Simulation summary

Formula & Space group & Method & Remark & ω$_{max}$(Γ) [cm^-1] \\
\hline
Ca2NiN2 & C2/m & r²SCAN & without LO-TO splitting & 686 \\